[DFT (r2SCAN)] wurtzite GaN (P63mc), Al on Ga's site next to B on Ga's site, charge +1, Cs symmetry, local vibrational mode: the 5th highest of 10 found about its light atoms, in a phonon gap (remark: further local modes may be missing): mode kinetic energy fraction on N at 1.88 Å from the defect's Al = 0.34, fraction of the mode's kinetic energy localized on the defect's Al atom = 0.22, mode kinetic energy fraction on N at 1.53 Å from the defect B atom (higher value of 2 such neighbors) = 0.07, mode kinetic energy fraction on N at 1.54 Å from the defect's B = 0.06, fraction of the mode's kinetic energy localized on the defect's B atom = 0.05, kinetic energy distribution (KED) fraction for the more weakly contributing of 2 N atoms located 1.53 Å from the defect B = 0.04
[DFT (r2SCAN)] 4H-SiC (P63mc), B on C's site next to interstitial F, 4H polytype, charge +1, Cs symmetry, local vibrational mode: the highest of 2, mainly a stretch of F-B (remark: may lie within the host's longitudinal optical band): fraction of the mode's kinetic energy localized on the defect's B atom = 0.43, fraction of the mode's kinetic energy localized on the defect's F atom = 0.37, inclination to the c axis of the motion of the boron atom in the defect = 35 °